| compound | symmetry | case | experiment | theory | remark | result |
|---|---|---|---|---|---|---|
| Cu4Au | I4/m, #87 | (110) surface plane, 8.3 Å thick layer | Cu0.8Au0.2 (alloy): mean surface energy 1.16 J/m² (1123 K) | DFT-LDA | doubtful: it includes the strain energy of another functional's geometry | surface energy γ 2.26 J/m2 |
| Ag3Sc2 | I4/mmm, #139 | (110) surface plane, 9.8 Å thick layer | - | HSE06 hybrid DFT | - | density of states within about 0.2 eV of the Fermi energy 0.581 states/eV per atom |
| ZnAgPtSc | - | thin (110)-oriented layer, thickness of about 9 Å, with substitution of the outermost Ag by Cd | - | BEEF-vdW | - | calculated electronic band gap 0.00 eV |
| CaPt2AlGe | P4/nmm | - | - | HSE06 hybrid DFT | - | calculated electronic band gap 0.00 eV |
| BaLaNO | R3m | (11-20) surface, 5.7 Å film | - | vdW-DF | - | calculated minimum vertical band gap 0.958 eV |
| Pb7S4Se3 | C2/m, #12 | Cl atom occupying a Se lattice site (site 2 of 2), 1 out of 9 | - | r2SCAN meta-GGA | - | substitutional energy -0.20 eV |
| Zn2Au4ScMg | R-3m, #166 | - | - | HSE06 hybrid DFT | - | density of states within about 0.4 eV of the Fermi energy 0.267 states/eV per atom |
| Pt3SnSe8 | C2/m, #12 | neutral F interstitial, 24-atom simulation cell, with respect to the elemental phases | - | r2SCAN+rVV10 | - | defect formation energy -1.18 eV |
| SnPdU | P63/mmc, #194 | (10-10) surface plane, 8.5 Å thick layer | - | r2SCAN meta-GGA | - | density of states within about 0.2 eV of the Fermi energy 0.801 states/eV per atom; spin polarisation near the Fermi level 34.76 %; maximum local spin moment 2.443 μ_B |
| Mn2Ge | P63/mmc | Fe substituting for Ge, 1 in 12 | - | PET-OMat-S (machine-learned potential) | - | substitutional energy 1.00 eV |
| TiNb2Ge2 | P4/mbm | - | - | rMS-RPBEl | - | reflectance at 589 nm 51.07 %; n at 589 nm 3.158; extinction coefficient κ (λ = 589 nm) 2.920; n at 193 nm 2.067; extinction coefficient κ (λ = 193 nm) 2.712 |
| TaPt4 | I4/m | (101) surface, 13.3 Å film | - | HSE06 hybrid DFT | doubtful: it includes the strain energy of another functional's geometry | surface energy γ 2.27 J/m2 |
| Ga6Ni2Co | P-3m1, #164 | (10-10) surface plane, 13.8 Å thick layer | - | DFT-LDA | - | density of states within about 0.2 eV of the Fermi energy 0.561 states/eV per atom |
| Cd3HgS4 | P-43m | Al substituting for Hg, 1 in 4 | - | r2SCAN meta-GGA | - | calculated maximum bandgap in the neighbourhood of the Fermi energy 1.165 eV; calculated electronic gap between occupied and empty levels 0.000 eV |
| PtCaSi | P213, #198 | - | - | HSEsol | - | density of states within about 0.4 eV of the Fermi energy 0.197 states/eV per atom |
| zirconium germanate | C2/c, #15 | Pb atom occupying a Zr lattice site, 1 out of 4 | - | HSE06 hybrid DFT | - | calculated maximum bandgap in the neighbourhood of the Fermi energy 3.232 eV; calculated electronic gap between occupied and empty levels 3.232 eV |